Q: What does HSE06 hybrid DFT give for Mn on the Li site (Mn_Li) in LiNbO3-type TaLiO3 (remark: this charge state isn't settled)?
A: The distance from the Mn atom to its nearest neighbour, O (charge +6) is 1.85 Å, the displacement of the Mn atom from the lattice site (charge +6) is 0.41 Å, the distance from the Mn atom to its nearest neighbour, O (charge +5) is 1.86 Å, the displacement of the Mn atom from the lattice site (charge +5) is 0.38 Å, the distance from the Mn atom to its nearest neighbour, O (charge +4) is 1.86 Å and the displacement of the Mn atom from the lattice site (charge +4) is 0.33 Å.

Q: What does r2SCAN with a full core hole give for an O atom (neighbours Ga at 1.80 Å (which has 4 O), Ga at 1.83 Å (4 O), Zn at 1.96 Å (4 O)) in amorphous Ga-Zn-O with Ga:Zn = 1:2 (quenched sample no. 7, free of defects, convolved with a 1 eV broadening function, energies calibrated on the observed peak of ZnO) (remark: such values missed their lab check; a learned potential made the glass)?
A: The onset of the O K-edge absorption (where the cross-section reaches 0.25 Mb) is 532.80 eV, the centroid of the O K-edge absorption (over 528 to 548 eV) is 538.84 eV, the peak energy of the O K-edge absorption (1st of 2 peaks) is 536.9 eV and the peak energy of the O K-edge absorption (2nd of 2 peaks) is 542.9 eV.

Task: estimate the r2SCAN+rVV10 result for the etch step *TaO + *Cl → TaOCl(g) (the Ta is an adatom, and takes Cl from the terrace) on Ta(110) at a terrace loading of 0.8 Cl/nm² (1.23 nm² supercell) (remark: not checked against measurements; the open-shell product is less sure).
Answer: overall barrier (largest rise from any state to a later one, desorption included) 6.48 eV

Task: estimate the r2SCAN+rVV10//rev-vdW-DF2 result for the reaction Al(CH3CH(CH2)CH3)(acac)* → Al(acac)* + CH3CH(CH2)CH3* on Al/Cu-terminated θ-CuAl2(101) (acac: acetylacetonate) (remark: this method puts whole depositions too far uphill).
Answer: reaction energy (each species adsorbed separately) 0.55 eV

Q: What does r2SCAN on HSE06 geometries give for Lu on the Hf site (Lu_Hf) in monoclinic HfO2 in P21/c, #14 (charge 0, spin 1/2, about C1 symmetry, nucleus: O with 3 Hf at 2.04 to 2.20 Å, 2.69 Å from the atom with the most spin) (remark: a lower, rearranged state exists; in a test radical the isotropic part was over 25% off the all-electron value)?
A: The isotropic ¹⁷O hyperfine coupling a is -14.3 MHz and the axial ¹⁷O hyperfine coupling b (A∥ = a + 2b) is -13.0 MHz.

Q: What does DD-PBE0 on HSE06 geometries give for the Be–S complex (Be_Ga–S_O) in monoclinic Ga2O3 (charge 0, spin 1/2, on the Ga site with 4 O at a mean 1.84 Å and the O site with 3 Ga at a mean 1.91 Å, about Cs symmetry, nucleus: O with 3 Ga at 1.84 to 1.93 Å, 3.07 Å from the atom with the most spin, mean of 2 alike) (remark: this charge is never the stable one)?
A: The isotropic ¹⁷O hyperfine coupling a is -6.44 MHz, the axial ¹⁷O hyperfine coupling b (A∥ = a + 2b) is -3.07 MHz, the quadrupole coupling eQVzz/h of ¹⁷O is 6.72 MHz and the net spin on the atom (in its Voronoi cell) is 0.018 electrons.

Q: What does PBEsol on HSE06 geometries give for Ca on Ga's site in wurtzite GaN in P63mc (charge 0, spin 1/2, about Cs symmetry, nucleus: Ga with 4 N at 1.92 to 1.98 Å, 1.98 Å from the atom with the most spin) (remark: the isotropic part lacks core polarization)?
A: The isotropic ⁶⁹Ga hyperfine coupling a is -52.5 MHz and the axial ⁶⁹Ga hyperfine coupling b (A∥ = a + 2b) is -1.94 MHz.

Task: estimate the r2SCAN meta-GGA result for O vacancy with added N near the amorphous La2O3/amorphous SiO2 interface (0.5 Å into the a-La2O3 from interface 1) (remark: one site in one model; a nearby site is lower; a lower state of another sort isn't counted; a lower structure may be missing; includes a wider rearrangement of the stack; not checked against measurements).
Answer: binding energy (positive if bound) relative to a free N atom (charge +2 before and after) 5.48 eV and binding energy (positive if bound) relative to a free N atom (Fermi level at the VBM of amorphous La2O3) 5.48 eV

Q: What does r2SCAN meta-GGA give for an O atom (bonded to 2 In and 1 Ga at 1.83 to 2.17 Å) in amorphous In-Ga-Zn-O (In:Ga:Zn = 2:3:1) (melt-quench model no. 7, without defects) (remark: such values missed their lab check; a learned potential made the glass)?
A: The quadrupole coupling C_Q of ¹⁷O is 5.37 MHz and the field-gradient asymmetry η is 0.56.

Q: What does r2SCAN meta-GGA give for AlCo in Pm-3m, #221 ((110)[001] shear with a fixed superimposed hydrostatic pressure of 4 GPa, other stresses relaxed to their hydrostatic values, stress and strain in excess of the hydrostatic preload) (remark: run without spin, though a magnetic state lies lower at the highest stress)?
A: The stiffness of the softest long-wavelength acoustic wave (at 24.5% shear strain) is 8.1 GPa.

Task: estimate the DD-PBE0 result for H_i in a-In-Si-Zn-O (In:Si:Zn = 3:1:2) (sample #1 (145 atoms), Fermi level at the CBM, relative to ½H2) (remark: a learned potential made the glass; the activation energy is too high, to judge by measurements on In-Ga-Zn oxides).
Answer: lowest formation energy plus long-range migration barrier (charge +1) 0.63 eV

Q: What does r2SCAN ΔSCF on r2SCAN+rVV10 geometries give for a C atom (in C6H18N3Sn; bonded to 3 H and N; one of 6 alike) of reacted Sn(NMe2)4 (split into C6H18FN3Sn (with F from the slab, with no bond to the surface) and C2H6N (on Si)) on Si(100)-(2×1), with one F on each dimer atom (coverage 0.85 per nm²) (remark: not checked against measurements; other products may be lower)?
A: The core-level C 1s binding-energy shift (relative to C bonded to 3 H and N in gaseous Sn(NMe2)4) is 0.49 eV, the initial-state part of the C 1s shift (relative to C bonded to 3 H and N in gaseous Sn(NMe2)4) is 1.40 eV and the final-state (screening) part of the C 1s shift (relative to C bonded to 3 H and N in gaseous Sn(NMe2)4) is -0.91 eV.

Task: estimate the HSE06 hybrid DFT result for C on the O site (C_O) in baddeleyite (ZrO2) (O site with 3 Zr ligands, mean bond length 2.09 Å, net spin moment 1 μB when the charge is +5 and 0 μB when it is +4, metastable geometry at charge +5) (remark: it has rearranged away from the named sites; one charge is never the lowest (negative U); one vibration describes it poorly; such barriers missed their lab check, and real ones can be far lower).
Answer: Marcus capture barrier (electron capture at charge +5) 0.52 eV

Q: What does r2SCAN molecular dynamics give for the recoil ejection of F from the surface of clean TiN(100) after replacing N with 3 F at 1.4 nm⁻² (F sitting 2.01 Å below the top atom, 5-fold coordinated to substrate Ti, kicked straight out along the normal, lateral cell area 0.71 nm², 0 K) (remark: not checked against measurements; the fragment may still share charge with the slab where its flight was stopped)?
A: The threshold recoil energy is 9.85 eV and the ratio of the threshold recoil energy to the frozen-atom removal energy is 1.69.

As measured, the (411) surface of W (Im-3m) has a work function of 4.4 eV ((411) face, 298 K, recrystallized drawn wire, thermionic electron beam).
Task: estimate the GGA-PBEsol result for W(411) surface in Im-3m, #229 (vicinal to (211), no surface reconstruction) (remark: not checked against measurements).
Answer: work function 4.14 eV

Q: What does GGA-PBEsol give for random substitution of aluminum by boron in AlNi in Pm-3m, #221 (defect-to-lattice-site ratio 2.8:100, corresponding to 6% of the aluminum positions) (remark: many defects may have changed form on relaxing)?
A: The shortest distance from B to the nearest B is 3.24 Å, the shortest distance from B to the nearest Al is 2.43 Å, the shortest distance from B to the nearest Ni is 2.00 Å, the shortest distance from Al to the nearest Al is 2.69 Å, the shortest distance from Al to the nearest Ni is 2.29 Å and the shortest distance from Ni to the nearest Ni is 2.48 Å.

Q: What does r2SCAN with HSE06 band edges give for Mn on the Al site (Mn_Al) in ordered AlSb0.125As0.875 in F-43m, #216 (ordered alloy, 16e site, 3 As + 1 Sb neighbours at a mean 2.49 Å) (remark: less sure for a partly filled d or f shell; this method missed its lab check)?
A: The transition level above valence band (0/-1) is 0.84 eV and the transition level below conduction band (0/-1) is 0.82 eV.

Task: estimate the rev-vdW-DF2 result for a parallel bilayer van der Waals heterostructure of MgCl2 on SnS2 undergoing interlayer sliding from AbC AbC to AbC BcA (stacking order: bottom → top, anions: uppercase, in-plane lattices: strained to match) (remark: not checked against measurements; this method probably binds layers somewhat too strongly).
Answer: interlayer binding energy (in AbC AbC stacking) 13.54 meV/Å², sliding barrier (out of AbC AbC stacking) 12.00 meV per unit cell, sliding barrier per area (out of AbC AbC stacking) 1.034 meV/Å² and sliding barrier (out of AbC BcA stacking) 10.26 meV per unit cell

Task: estimate the r2SCAN+rVV10//rev-vdW-DF2 result for the reaction Hf(CH3)(NH3)Cp2* → Hf(NH3)Cp2* + CH3* on Hf/N-terminated HfN(100) (remark: the same calculation in rev-vdW-DF2 missed its lab check; only an estimate, as no saddle converged).
Answer: activation barrier from the adsorbed reactant 0.57 eV

Task: estimate the RPBE ΔSCF on r2SCAN+rVV10 geometries result for a Cl atom (bonded to Zr, and to Ta of the surface; one of 4 alike) of intact adsorbed ZrCl4 on clean c-TaN(100) with a distorted structure (θ = 0.65 nm⁻²) (remark: its lab check passed, but had no case like this; the thin slab distorts; the surface is metastable, as it has a lower form; the slab is probably too thin, so it may be 0.4 eV off).
Answer: core-level Cl 2p3/2 binding energy (from the Fermi level, calibrated to one measured line) 199.63 eV

Task: estimate the harmonic transition-state theory on RPBE//rev-vdW-DF2 result for the loss of one H atom from adsorbed NH3 to the Rh(111) surface, leaving NH2* and H*, at a PF3 precoverage of 3.0 per nm² (supercell area of 1.01 nm²).
Answer: log10 of the forward rate constant in s⁻¹ (200 °C) -2.4, log10 of the forward rate constant in s⁻¹ (300 °C) 0.1, log10 of the forward rate constant in s⁻¹ (400 °C) 2.0 and log10 of the backward rate constant in s⁻¹ (300 °C, per site at unit coverages) 3.3

Q: What does r2SCAN + one-dimensional multiphonon theory with HSE06 coupling give for the Al–vacancy complex (Al_Si–Va_O) in quartz (SiO2) in P3221, #154 (total magnetic moment 1 μB for q = 0 and 0 μB for q = -1) (remark: one charge is never the lowest (negative U); such values missed their lab check badly, and real capture can be far faster)?
A: The direct multiphonon capture cross-section at 300 K (electron capture at charge 0) is 3.1e-17 cm².

Task: estimate the LAK on r2SCAN geometries result for a Ga atom (bonded to 4 O; 3.99 Å from the defect) at an O vacancy holding one H (charge -1; as H on metal; the missing O was bonded to 2 Ga and 1 Zn; nearest metals Ga at 1.6 Å, Ga at 1.6 Å, Zn at 2.3 Å, Ga at 2.9 Å and Ga at 3.1 Å) in amorphous Ga-Zn-O with Ga:Zn = 5:1 (remark: such values missed their lab check; a learned potential made the glass; metals trap two of the electrons).
Answer: quadrupole coupling C_Q of ⁷¹Ga -15.4 MHz

Q: What does HSE06 hybrid DFT give for extra O atom at an interstitial site near the amorphous Al2O3/amorphous In3GaZn2O8 interface (2.2 Å into the amorphous Al2O3 layer from interface #1, charge-+2 geometry bonded to 1 Al + 1 In + 1 O, charge--2 geometry bonded to 2 Al + 1 In) (remark: one site in one model; one charge is only metastable; the glass itself may hold the carrier; this method missed its lab check; includes rebonding)?
A: The mass-weighted displacement ΔQ between the charge states (+2/+1) is 8.7 amu^½ Å.

Q: What does r2SCAN meta-GGA give for beta-Ga2O3 (C2/m) containing 1.6×10²¹ phosphorus atoms per cubic centimeter in place of 4.17% of its gallium atoms (uncharged dopants in a regular array, each next to 4 oxygen atoms, r2SCAN lattice as before doping, mirror-only site symmetry, SOC ignored) (remark: not checked against measurements; another form is close in energy, and other methods may prefer it)?
A: The shift on doping of the lowest level into which the valence band edge splits is -0.053 eV, the spectral weight of the lowest level into which the valence band edge splits is 11 %, the shift on doping of the second-lowest level into which the valence band edge splits is 0.010 eV and the spectral weight of the second-lowest level into which the valence band edge splits is 70 %.

Task: estimate the r2SCAN meta-GGA result for Al/V co-doped orthorhombic Pbcn HfO2 with 3.12% Al and 3.12% V on the cation sites (cell and ions relaxed to zero stress, single Hf30AlVO64 SQS cell) (remark: not checked against measurements).
Answer: shortest edge of the pseudocubic cell 4.879 Å, middle edge of the pseudocubic cell 5.187 Å and longest edge of the pseudocubic cell 5.713 Å

Task: estimate the HSE06 hybrid DFT result for the O–Si complex (O_As–Si_Ga) in zinc-blende GaAs in F-43m, #216 (charge -1, spin 1/2, about Cs symmetry, nucleus: As with 4 Ga at 2.43 to 2.53 Å, 2.53 Å from the atom with the most spin, mean of 2 alike) (remark: this charge is never the stable one).
Answer: quadrupole coupling eQVzz/h of ⁷⁵As -38.8 MHz, field-gradient asymmetry η 0.23, net spin on the atom (in its Voronoi cell) 0.040 electrons, net s spin on the atom (in its PAW sphere) 0.005 electrons, net p spin on the atom (in its PAW sphere) 0.014 electrons and net d spin on the atom (in its PAW sphere) 0.001 electrons

Q: What does transition-state theory on RPBE with r2SCAN+rVV10's prefactor give for a single Ag adatom on two layers of pseudomorphic Ag on Mo(110) (remark: not checked against measurements; the search for paths was incomplete; a lower route may have been missed; the added element's arrangement is assumed; the prefactor is assumed, and may be tenfold off)?
A: The rate per path of exchange with a surface atom (25 °C) is 12000 s⁻¹, the rate per path of exchange with a surface atom (100 °C) is 530000 s⁻¹, the rate per path of exchange with a surface atom (250 °C) is 4.1e+07 s⁻¹ and the rate per path of exchange with a surface atom (400 °C) is 4.5e+08 s⁻¹.

Task: estimate the r2SCAN meta-GGA result for an O atom (bonded to 3 Ga and 1 Zn; 3.51 Å from the defect) at interstitial H (charge +1; as a hydroxyl; nearest metals Ga at 2.4 Å, Zn at 2.5 Å, Ga at 2.6 Å, Ga at 3.0 Å and Ga at 3.1 Å) in amorphous Ga-Zn-O with Ga:Zn = 2:1 (remark: not checked against measurements; a learned potential made the glass; without the cell's charged background, about 0.2 eV higher per unit of positive charge; with the core hole its sign may differ).
Answer: initial-state O 1s binding-energy shift (relative to its element's mean in the defect-free film) 0.44 eV and initial-state O 1s binding-energy shift (relative to the same atom without the defect) 0.11 eV

Q: What does rev-vdW-DF2 give for S at a subsurface interstitial site of the Al/Rh-terminated RhAl(110) surface (1.3 sulfur atoms per nm², in the most stable of the sites lying 2.15 to 4.3 Å under the surface) (remark: metastable, as a structure with a displaced host atom lies lower)?
A: The height of S above the clean surface's top atoms is -2.97 Å, the distance from S to the nearest Al is 2.15 Å, the distance from S to the nearest Rh is 2.20 Å and the Bader charge of S is -1.11 e.

Task: estimate the RPBE+D4 result for P at the coincidence interface of Ru(0001) with two sheets of graphene (one solute atom per 0.82 nm², matched at 13:16 surface cells, rotated by 13.9°, graphene strained by -1% and -1%) (remark: the same calculation in r2SCAN missed its lab check; an idealized interface, with no sites tried inside the graphene; its dispersion energy is unsure; its electronic state is unsure).
Answer: Rice-Wang change in the work of separation per solute atom (negative if embrittling) (solute on the graphene fracture surface) 5.55 eV

Q: What does r2SCAN+rVV10 give for the reaction O-H* + Sn(tBu)(NMe2)3 → O-Sn(tBu)(NMe2)2* + HNMe2 (first ligand exchange) on hydroxylated α-Al2O3(0001), with 15.3 bridging OH per nm² (cell area 1.37 nm²) (remark: not checked against measurements)?
A: The adsorption energy before reaction (negative if bound) is -1.17 eV, the reaction energy (from the separated reactants to the separated products, at the best site found) is -1.38 eV and the reaction energy (from the separated reactants to the adsorbed products, before desorption) is -0.27 eV.